MACE-MPA-0 (machine-learned potential) run on calcite-type VBO3 (R-3c) finished: bulk modulus = 194 GPa
PBEsol run on TaNbP2 (Pmm2) finished: bulk modulus = 208 GPa
PBE run on KLaSn2O6 (Amm2, orthorhombic), (010) plane strained biaxially by +2% finished: mean electron mass = 0.18 electron masses
r2SCAN run on In2Al2AsSb3 (Pmm2) (remark: without LO-TO splitting) finished: top optical phonon = 329 cm⁻¹